{"compound": "ThOs2Si2", "space_group": "I4/mmm", "system": "(100) surface, 4.2 Å film", "method": "DFT (PBEsol)", "mean density of states in a window of roughly ±0.2 eV centred on EF [states/eV per atom]": 0.888}
{"compound": "MnNiAl2", "space_group": "P4/mmm", "method": "DFT (PBE)", "mean density of states in a window of roughly ±0.2 eV centred on EF [states/eV per atom]": 0.455, "mean carrier speed at the Fermi energy [10⁵ m/s]": 4.373, "spin polarisation in the vicinity of the Fermi level [%]": -21.94, "largest local magnetic moment (spin contribution) [μ_B]": 2.182}
{"compound": "tetragonal Cu1 O2 Sn1", "space_group": "P4mm", "system": "freestanding sheet, 3L", "method": "DFT-LDA", "remark": "doubtful", "mean density of states in a window of roughly ±0.2 eV centred on EF [states/eV per atom]": 0.485}
{"compound": "orthorhombic Ni2 Pd3 Pt1 Si3(010) surface", "space_group": "Amm2", "system": "15.8-Å-thick slab", "method": "DFT-LDA", "mean density of states in a window of roughly ±0.2 eV centred on EF [states/eV per atom]": 0.286}
{"compound": "orthorhombic Au1 Cu1 Sn2(010) surface", "space_group": "Imm2", "system": "5.2-Å-thick slab", "method": "PBE+D3(BJ)", "mean density of states in a window of roughly ±0.2 eV centred on EF [states/eV per atom]": 0.619}
{"compound": "Mo(001) surface", "system": "7.9-Å-thick slab", "method": "DFT (PBE)", "mean density of states in a window of roughly ±0.2 eV centred on EF [states/eV per atom]": 1.401}
{"compound": "tetragonal N3 Ti2 Zr1(110) surface", "space_group": "I4/mmm", "system": "4.4-Å-thick slab", "method": "DFT (PBE)", "mean density of states in a window of roughly ±0.2 eV centred on EF [states/eV per atom]": 0.522}
{"compound": "Mo5 Nb1", "system": "(100)-cut slab, around 8 Å thick, {111} surface in the parent cubic setting", "method": "r²SCAN+SOC", "mean density of states in a window of roughly ±0.2 eV centred on EF [states/eV per atom]": 0.759}